DFT results

DFT (PBE) run on orthorhombic HfPtGe2 in Pmn21, #31, (001)-plane biaxial strain: +2%, cell clamped out of plane finished: theoretical band gap = 0.00 eV